Computed values

- 3.0×10²¹ cm⁻³ Ge-doped SiC (polytype 4H, P63mc, Si-site dopant fraction 6.25%), neutral dopant in a periodic supercell, hexagonal site with 4 C neighbors, undoped r2SCAN lattice parameters, 3m site symmetry, without SOC: HSE06 on r2SCAN geometries (remark: not checked against measurements) computed intrinsic band gap of the host material 3.137 eV
- SiC [F-43m], Zr on Si's site at the intrinsic stacking fault on (111), charge 0, relative to its site in the bulk: PBEsol on rescaled r2SCAN geometries (VASP) (remark: not checked against measurements) site energy at 0.3 Å from the fault center toward the cation face (hexagonal stacking) -0.164 eV, relative energy of the site in a hexagonally stacked layer 2.2 Å from the fault centre towards the anion-terminated face 0.018 eV, site energy ΔE in a cubic stacking environment, 2.8 Å from the centre of the planar defect towards the cation-terminated face -0.182 eV
- excess Ru atom in non-crystalline Hf<sub>2</sub>Si<sub>2</sub>O<sub>5</sub>N<sub>2</sub>, E<sub>F</sub> = (E<sub>VBM</sub> + E<sub>CBM</sub>)/2: DD-PBE0 on r2SCAN geometries (remark: not checked against measurements; a learned potential made the glass) ground-state charge state 1 e
- gas-phase ligand exchange Hf(N(CH3)2)4 + BH3 → HfH(N(CH3)2)3 + BH2N(CH3)2: transition-state theory with Eckart tunneling on ωB97M-V//ωB97X-D3(BJ) (remark: not checked against measurements; in ωB97M-V at 300 °C it's limited by collisions, so only an upper bound; overstated, as the saddle lies below the reactants; the pair may be trapped as a complex) log₁₀ reaction probability per collision (100 °C, high-pressure limit) 0.0, log₁₀ reaction probability per collision (200 °C, high-pressure limit) 0.0, log₁₀ reaction probability per collision (300 °C, high-pressure limit) 0.0, log₁₀ reaction probability per collision (400 °C, high-pressure limit) 0.0